Computed values

Crystal; Space group; Theory; Bulk modulus B_0 [GPa]
Cd1 S4 Se2 Zn5; P3m1, trigonal; Stillinger-Weber (force field); 81
Sc6YBiO12; R-3; MACE-MPA-0 (machine-learned potential); 141